Simulation summary

Compound; Space group; Case; Method; Remark; Result
NbAg; P4/mmm; -; LAK; -; "density of states within about 0.2 eV of the Fermi energy 0.941 states/eV per atom; Fermi-surface average of v_F 5.141 10⁵ m/s"
PdNiCuSn; Pmmm; -; PBEsol; -; "density of states within about 0.2 eV of the Fermi energy 0.431 states/eV per atom; Fermi-surface average of v_F 5.886 10⁵ m/s"
CrIr₂Zn; P4/mmm; -; LDA; -; "density of states within about 0.2 eV of the Fermi energy 0.676 states/eV per atom; Fermi-surface average of v_F 4.904 10⁵ m/s"
CeCoAs₂; P4/nmm; -; PBEsol; doubtful: the average over energy may be far from the value at the Fermi level itself, and can even change the other way; density of states within about 0.2 eV of the Fermi energy 1.063 states/eV per atom
Ca₂Au₃P; R-3m; -; LDA; -; density of states within about 0.2 eV of the Fermi energy 0.440 states/eV per atom
CuSb; P21/m; at 4 GPa; HSE06; -; "density of states within about 0.2 eV of the Fermi energy 0.314 states/eV per atom; Fermi-surface average of v_F 11.84 10⁵ m/s"
ordered Ta₀.₅Nb₀.₅RuCo; Imm2; -; LDA; -; density of states within about 0.2 eV of the Fermi energy 1.361 states/eV per atom
face-centered cubic elemental silver; -; -; MS-B86bl; -; "density of states within about 0.2 eV of the Fermi energy 0.263 states/eV per atom; Fermi-surface average of v_F 14.31 10⁵ m/s"